Computed values

We ran HSE06 hybrid DFT on TaNiSi4 (R-3m) and found that its D(E) averaged from about 0.2 eV below to about 0.2 eV above EF is 0.370 states/eV per atom.
When ZrSiSb2 (Amm2) is calculated with r2SCAN meta-GGA (remark: doubtful), the D(E) averaged from about 0.2 eV below to about 0.2 eV above EF is 0.108 states/eV per atom and the intraband plasma frequency ωp (isotropic average) is 2.408 eV.
When SnSiC (Imm2) is calculated with DFT (PBEsol), the D(E) averaged from about 0.2 eV below to about 0.2 eV above EF is 0.210 states/eV per atom.
We ran DFT-LDA on AgGeNO (Pmmn) and found that its D(E) averaged from about 0.2 eV below to about 0.2 eV above EF is 0.168 states/eV per atom.
When Nb2MoPt (Fm-3m) is calculated with r2SCAN meta-GGA, the D(E) averaged from about 0.2 eV below to about 0.2 eV above EF is 1.199 states/eV per atom and the ⟨vF⟩ is 3.371 10⁵ m/s.
When CaAg3Ga2 (Cmmm) (+2% isotropic strain within the (001) plane) is calculated with HISS, the D(E) averaged from about 0.2 eV below to about 0.2 eV above EF is 0.269 states/eV per atom and the average of the two in-plane principal stresses (tension taken as positive) is 2.432 GPa.
When Y2SbSe (P4/mmm) is calculated with DFT-LDA, the D(E) averaged from about 0.2 eV below to about 0.2 eV above EF is 0.350 states/eV per atom, the ⟨vF⟩ is 7.193 10⁵ m/s, the Hill shear modulus is 45.32 GPa, the polycrystalline Young's modulus (Hill) is 114.1 GPa, the c11 is 134.1 GPa and the c12 is 80.40 GPa.
We ran HSE06 hybrid DFT on YTaB4 (P6/mmm) (same cell size and shape as YVB4) and found that its D(E) averaged from about 0.2 eV below to about 0.2 eV above EF is 0.116 states/eV per atom.
We ran OFR2 on ZrAu2Zn (P4/mmm) and found that its D(E) averaged from about 0.2 eV below to about 0.2 eV above EF is 0.588 states/eV per atom and its ⟨vF⟩ is 6.209 10⁵ m/s.
When Sn3Pb3Si2 (P3m1) (+1% biaxial strain in (0001), no Poisson relaxation) is calculated with MS1, the D(E) averaged from about 0.2 eV below to about 0.2 eV above EF is 0.189 states/eV per atom, the elastic strain energy is 1.612 meV per atom and the average of the two in-plane principal stresses (tension taken as positive) is 0.866 GPa.
We ran mBEEF on RuPt4 (I4/m) and found that its D(E) averaged from about 0.2 eV below to about 0.2 eV above EF is 1.185 states/eV per atom.
When NiZnAl (Pmmm) is calculated with HSE06 hybrid DFT, the D(E) averaged from about 0.2 eV below to about 0.2 eV above EF is 0.271 states/eV per atom and the ⟨vF⟩ is 9.821 10⁵ m/s.
When Au2In (Fd-3m) is calculated with WC (remark: doubtful), the D(E) averaged from about 0.2 eV below to about 0.2 eV above EF is 0.445 states/eV per atom.
When Al4NPAs2 (P-42m) is calculated with PBEsol+SOC, the D(E) averaged from about 0.2 eV below to about 0.2 eV above EF is 0.031 states/eV per atom.
When MgPtPdAl (F-43m) is calculated with r2SCAN meta-GGA, the D(E) averaged from about 0.2 eV below to about 0.2 eV above EF is 0.361 states/eV per atom, the ⟨vF⟩ is 9.184 10⁵ m/s, the intraband plasma frequency ωp (isotropic average) is 7.838 eV and the orientationally averaged ρλ figure of merit is 8.230 10⁻¹⁶ Ω m².
When Ta2Si (P63/mmc) is calculated with DFT-LDA, the D(E) averaged from about 0.2 eV below to about 0.2 eV above EF is 0.721 states/eV per atom.
We ran r2SCAN meta-GGA on MoPt2-type WPt2 (+3% biaxial strain in (001), no Poisson relaxation) and found that its D(E) averaged from about 0.2 eV below to about 0.2 eV above EF is 0.566 states/eV per atom, its ⟨vF⟩ is 5.469 10⁵ m/s, its elastic strain energy is 57.99 meV per atom and its average of the two in-plane principal stresses (tension taken as positive) is 18.78 GPa.
We ran DFT (PBEsol) on Zr2NbN3 (Immm) and found that its D(E) averaged from about 0.2 eV below to about 0.2 eV above EF is 0.347 states/eV per atom, its intraband plasma frequency ωp (isotropic average) is 7.765 eV and its orientationally averaged ρλ figure of merit is 7.193 10⁻¹⁶ Ω m².
When VFe3 (Pm-3m) (-0.5% uniaxial strain along [111]) is calculated with DFT-LDA (remark: doubtful), the D(E) averaged from about 0.2 eV below to about 0.2 eV above EF is 1.386 states/eV per atom, the ⟨vF⟩ is 2.454 10⁵ m/s, the spin polarization around the Fermi energy is -29.69 % and the largest on-site spin moment is 1.701 Bohr magnetons.
We ran DFT (PBEsol) on Ta8Ir (I4/mmm) and found that its D(E) averaged from about 0.2 eV below to about 0.2 eV above EF is 0.858 states/eV per atom.
When full-Heusler VRu2Si (at 10 GPa) is calculated with DFT-LDA (remark: not the ground state), the D(E) averaged from about 0.2 eV below to about 0.2 eV above EF is 1.009 states/eV per atom, the ⟨vF⟩ is 1.965 10⁵ m/s, the spin polarization around the Fermi energy is 34.98 % and the largest on-site spin moment is 0.471 Bohr magnetons.
When Ni2AuSn (Cmcm) is calculated with r2SCAN meta-GGA, the D(E) averaged from about 0.2 eV below to about 0.2 eV above EF is 0.523 states/eV per atom.
When NbCoNiAl (F-43m) is calculated with PBEsol+SOC, the D(E) averaged from about 0.2 eV below to about 0.2 eV above EF is 0.996 states/eV per atom, the largest on-site spin moment is 0.545 Bohr magnetons and the maximum magnitude of the site-projected orbital moment is 0.027 Bohr magnetons.
We ran SCAN on SrMgPdGe2 (I-4m2) and found that its D(E) averaged from about 0.2 eV below to about 0.2 eV above EF is 0.323 states/eV per atom.
When TiCuGaAl (Pmmm) (same cell size and shape as HfCuGaAl) is calculated with SCAN, the D(E) averaged from about 0.2 eV below to about 0.2 eV above EF is 0.462 states/eV per atom and the ⟨vF⟩ is 4.690 10⁵ m/s.
When AuPd2Al4 (Cmmm) is calculated with HSE06 hybrid DFT, the D(E) averaged from about 0.2 eV below to about 0.2 eV above EF is 0.232 states/eV per atom.
We ran BLYP on Ti6N2O (P-31m) and found that its D(E) averaged from about 0.2 eV below to about 0.2 eV above EF is 0.889 states/eV per atom.
We ran HSE06 hybrid DFT on CaLaPd2As2 (P-3m1) (+3.6% uniaxial strain along [11-20]) and found that its D(E) averaged from about 0.2 eV below to about 0.2 eV above EF is 0.223 states/eV per atom and its uniaxial stress (+ tensile, − compressive) is 3.994 GPa.
We ran DFT (PBEsol) on TiCr5 (C2/m) (-1.6% isotropic strain within the (010) plane) and found that its D(E) averaged from about 0.2 eV below to about 0.2 eV above EF is 0.642 states/eV per atom, its elastic strain energy is 6.752 meV per atom and its average of the two in-plane principal stresses (tension taken as positive) is -5.834 GPa.
When Ca2IrRhN2 (Pmmm) (same cell size and shape as Sr2IrRhN2) is calculated with vdW-DF, the D(E) averaged from about 0.2 eV below to about 0.2 eV above EF is 0.386 states/eV per atom.
We ran r²SCAN+SOC on L21 YCu2In and found that its D(E) averaged from about 0.2 eV below to about 0.2 eV above EF is 0.319 states/eV per atom.
We ran r2SCAN meta-GGA on Ge2Si3 (P63/mmc) and found that its D(E) averaged from about 0.2 eV below to about 0.2 eV above EF is 0.333 states/eV per atom.